{"formula": "N3Ti4Zn", "sg": "P6_3/mmc", "xc": "r2SCAN", "shear modulus [GPa]": 126, "E [GPa]": 312}
{"formula": "CIn2Pd2Rh4", "sg": "P4/mmm", "xc": "r2SCAN", "shear modulus [GPa]": 71, "E [GPa]": 189}
{"formula": "B4Os3Sc", "sg": "Cmcm", "xc": "r2SCAN", "shear modulus [GPa]": 186, "E [GPa]": 465}
{"formula": "BCo3FeY", "sg": "P6/mmm", "xc": "r2SCAN", "shear modulus [GPa]": 47, "E [GPa]": 128}
{"formula": "GaS3Sc4", "sg": "R-3m", "xc": "r2SCAN", "shear modulus [GPa]": 52, "E [GPa]": 132}
{"formula": "CaO3Sr2", "sg": "P-3m1", "xc": "r2SCAN", "shear modulus [GPa]": 64, "E [GPa]": 159}
{"formula": "Ag2AlGaS4", "sg": "I-4", "xc": "r²SCAN+rVV10", "shear modulus [GPa]": 18, "E [GPa]": 51}
{"formula": "Pd5ScTe", "sg": "P4/mmm", "xc": "r2SCAN", "shear modulus [GPa]": 43, "E [GPa]": 116}
{"formula": "L12 CoPt3", "xc": "r²SCAN+rVV10", "shear modulus [GPa]": 103, "E [GPa]": 272}
{"formula": "HgPb7", "sg": "Fm-3m", "xc": "r2SCAN", "shear modulus [GPa]": 7, "E [GPa]": 20}
{"formula": "rock-salt zirconium monoarsenide", "xc": "r2SCAN", "shear modulus [GPa]": 68, "E [GPa]": 172}
{"formula": "GaLiSTe", "sg": "Pna2_1", "xc": "r²SCAN+rVV10", "shear modulus [GPa]": 19, "E [GPa]": 49}
{"formula": "YMo2SbO9", "sg": "C2/c", "xc": "r²SCAN+rVV10", "shear modulus [GPa]": 29, "E [GPa]": 73}
{"formula": "AlIrLiTi", "sg": "F-43m", "xc": "r2SCAN", "shear modulus [GPa]": 73, "E [GPa]": 189}
{"formula": "orthorhombic silicon disulfide", "xc": "r²SCAN+rVV10", "shear modulus [GPa]": 8, "E [GPa]": 21}
{"formula": "Cd2Sb2O7", "sg": "Fd-3m", "xc": "r2SCAN", "shear modulus [GPa]": 94, "E [GPa]": 240}
{"formula": "GaLa3Ni", "sg": "C2/m", "xc": "r2SCAN", "shear modulus [GPa]": 13, "E [GPa]": 36}
{"formula": "ordered ZrSn0.125Si0.875", "sg": "P-1", "xc": "r2SCAN", "shear modulus [GPa]": 89, "E [GPa]": 220}
{"formula": "chalcopyrite magnesium germanium phosphide", "xc": "r2SCAN", "shear modulus [GPa]": 35, "E [GPa]": 90}
{"formula": "Ti2Bi", "sg": "I4/mmm", "xc": "PBEsol", "shear modulus [GPa]": 21, "E [GPa]": 58}
{"formula": "O6SeY2", "sg": "P2_12_12_1", "xc": "r2SCAN", "shear modulus [GPa]": 72, "E [GPa]": 186}
{"formula": "CuBeGaSe3", "sg": "Cc", "xc": "r2SCAN", "shear modulus [GPa]": 38, "E [GPa]": 97}
{"formula": "ordered Ta0.75Nb0.25C", "sg": "Cmmm", "xc": "r2SCAN", "shear modulus [GPa]": 228, "E [GPa]": 558}
{"formula": "AuCa2Rh3", "sg": "R-3m", "xc": "r2SCAN", "shear modulus [GPa]": 53, "E [GPa]": 140}